Computed values

formula	space group	case	method	remark	result
titanium silicide (TiSi₂)	Cmcm	calcium substitutional on silicon, lowest-energy inequivalent site, rich limits bounded by the elemental phases or spontaneous vacancy formation, competing compounds not considered	DFT (r2SCAN)	not checked against measurements	dissolution energy of Ca from bulk Ca (Ti-rich) 1.98 eV; dissolution energy of Ca from bulk Ca (Si-rich) 2.68 eV
molybdenum phosphide (MoP)	P6̄m2	iridium substitutional on phosphorus	optB86b-vdW on r2SCAN geometries	not checked against measurements	heat of solution of iridium (references: bulk Ir and bulk P) 3.87 eV
intermetallic AuAl₂	Fm3̄m	tungsten substitutional on aluminum, chemical potentials bounded by the elemental phases or spontaneous vacancy formation, competing compounds not considered	PBEsol on r2SCAN geometries	not checked against measurements	dissolution energy of W from bulk W (Au-rich) 2.61 eV; dissolution energy of W from bulk W (Al-rich) 3.29 eV
tantalum nitride (TaN)	P6̄m2	cadmium substitutional on nitrogen	RPBE on r2SCAN geometries	not checked against measurements; a structure wasn't relaxed in its final electronic state; may not be converged with the cell's size	Cd impurity formation energy, referenced to bulk Cd and N₂ 12.77 eV
zirconium silicide (ZrSi₂)	Cmcm	gallium substitutional on silicon, lowest-energy inequivalent site, rich limits bounded by the elemental phases or spontaneous vacancy formation, competing compounds not considered	optB86b-vdW on r2SCAN geometries	not checked against measurements	dissolution energy of Ga from bulk Ga (Zr-rich) -1.09 eV; dissolution energy of Ga from bulk Ga (Si-rich) -0.08 eV
VN	P-6m2	Be on N's site, rich limits set by the pure elements or spontaneous vacancies, ignoring other compounds	optB86b-vdW on r2SCAN geometries	not checked against measurements; a structure wasn't relaxed in its final electronic state	dissolution energy of Be from bulk Be (V-rich) 3.83 eV; dissolution energy of Be from bulk Be (N-rich) 6.56 eV